crystal, symmetry, system, functional, remark, result
K2PdSe2, "Immm, No. 71", "neutral Se-site vacancy (V_Se), 35-atom cell, μi = μi(pure element)", PBEsol, doubtful: it relaxed to a cell whose proportions differ from the given one's by over 8%, E_form 2.41 eV
TiNbCo16, "C2/m, No. 12", -, mBEEF, doubtful, magnetic moment per atom 1.33 Bohr magnetons per atom
lanthanum zirconium oxide, "Fd-3m, No. 227", "Br substituting for O (Br_O) (next to 4 La), 1 of 28 replaced", r2SCAN, -, cell spin magnetic moment 1 μB; largest local magnetic moment (spin contribution) 0.101 μB
C54 TiSi2, Fddd, "Li substituting for Ti, 12.5% Li", HSE06, -, DOS within ~0.4 eV of EF 0.297 states/eV per atom
Cs4BeAsP, "R3m, No. 160", -, PBEsol, -, average high-frequency dielectric constant 5.203; zero-frequency electronic refractive index (directional average) 2.281
HfPd2Ag (110) surface, "P4/mmm, No. 123", film thickness 4.8 Å, r2SCAN, -, DOS within ~0.2 eV of EF 0.420 states/eV per atom
spinel zinc gallium oxide, -, "Bi substituting for Zn (Bi_Zn), 1 of 4 replaced", PBEsol, -, energy of substitution 3.88 eV
BaGeP2 (110) surface, "I-42d, No. 122", film thickness 10.2 Å, HISS, -, calculated minimum direct band gap 2.267 eV